Computed values

| Crystal | Space group | Method | Remark | Energy relative to the P6222 structure [meV/atom] |
|---|---|---|---|---|
| WSi2 | P6/mmm | PW91 | doubtful: it includes the strain energy of another functional's geometry | 610.4 |